According to rev-vdW-DF2, the band of the skeletal bend at N bonded to two C and Hf (mixed with the skeletal bend at Hf bonded to two N and two O; one mode per cell) at the reacting site before the step O-H* + (O)2Hf(NEtMe)2* → (O)3Hf(NEtMe)* + HNEtMe (earlier: Hf(NEtMe)4 binds at O-H and loses NEtMe as HNEtMe, then the grafted group loses NEtMe as HNEtMe to another O-H) on a-SiO2 surface at a coverage of 4.1 OH/nm² (lateral cell size 1.5 nm²) (remark: not checked against measurements; one small patch, and a learned potential made the glass) has an out-of-plane IR intensity per cell of 4.1 km/mol.